Crystal & Space group & Theory & Remark & Result \\
\hline
CsInIBr & No. 6 & r²SCAN+rVV10 & - & splitting of the top two valence bands 1.49 eV \\
MnRh2Zn6 & No. 12 & r²SCAN & - & ⟨q_Bader⟩(Mn) 0.70 e; ⟨q_Bader⟩(Rh) -0.76 e; ⟨q_Bader⟩(Zn) 0.14 e \\
PuSn2I6 & C2/m & r²SCAN+rVV10 & - & spontaneous magnetization 0.19 T; spin polarization P at the Fermi energy 62 % \\
TaMnFeGa & No. 216 & r²SCAN & - & Mn–Ga nearest-neighbor distance 2.64 Å; Ta–Fe nearest-neighbor distance 2.64 Å; Ta–Mn nearest-neighbor distance 2.64 Å \\
Ag3PSe4 & No. 31 & r²SCAN & - & EFG tensor eigenvalue Vzz for P -0.084 ×10²¹ V/m²; EFG asymmetry parameter η at the P site 0.59 \\
Sr2TiGeO6 & No. 225 & r²SCAN & - & r²SCAN energy gap without spin-orbit interaction 3.17 eV \\
ZrV6Ga6 & No. 71 & r²SCAN & metallic, and in good metals electrons carry most of the heat & B/G 1.70; longitudinal speed of sound 5.54 km s⁻¹; transverse sound velocity 3.18 km s⁻¹; average sound speed v_avg 3.53 km s⁻¹; θD 421 K; κ_min 1.1 W/mK \\
Y8Ni2S & C2/m & r²SCAN & - & maximum spin moment within an atomic sphere 0.14 μ_B \\
Ac2GeBr2 & P-3m1 & r²SCAN+rVV10 & - & splitting of the top two valence bands 0.00 eV \\
La2ScSnC & No. 123 & r²SCAN & - & number of electrons in occupied 5d states per La atom 2.1; number of electrons in occupied 4f states per La atom 0.2; occupied La 4f band centre relative to EF -1.70 eV; number of electrons in occupied 3d states per Sc atom 1.6; occupied Sc 3d band centre relative to EF -1.73 eV; number of electrons in occupied 5s states per Sn atom 1.4 \\
NbPt5Zn & P4/mmm & r²SCAN & - & average Bader volume of Nb 11.4 Å³; average Bader volume of Pt 18.0 Å³; average Bader volume of Zn 10.2 Å³ \\
Ba3Sc2PuO9 & P-3m1 & r²SCAN+U & - & energy above hull (E_hull) 0.0 meV per atom; ρ_calc 6.66 g cm⁻³ \\
RbB3H8 & No. 63 & r²SCAN & - & c-axis hole mass mh,c 1.7 m₀; a-axis hole effective mass 2.0 m₀; effective hole mass parallel to b 9.7 m₀ \\
Ag2PuO4 & No. 65 & r²SCAN+U & - & number of electrons in occupied 4d states per Ag atom 9.7; centre of gravity of the occupied Ag 4d states with respect to the top of the valence band -2.73 eV; number of electrons in occupied 6d states per Pu atom 1.6; centre of gravity of the occupied Pu 6d states with respect to the top of the valence band -4.48 eV; number of electrons in occupied 5f states per Pu atom 4.8; centre of gravity of the occupied Pu 5f states with respect to the top of the valence band -2.62 eV \\
Ba2PtZn3Ga4 & No. 115 & r²SCAN & - & ⟨q_Bader⟩(Ba) 1.24 e; ⟨q_Bader⟩(Pt) -1.14 e; ⟨q_Bader⟩(Zn) -0.23 e; ⟨q_Bader⟩(Ga) -0.17 e \\
ScFe2Si2 & No. 57 & r²SCAN & - & AFM ordering temperature (TN) 717 K; TMF 1650 K; Weiss constant θ 376 K; magnon bandwidth 707 meV; maximum magnon velocity v_max 78 km s⁻¹; slowest magnon speed 54 km s⁻¹ \\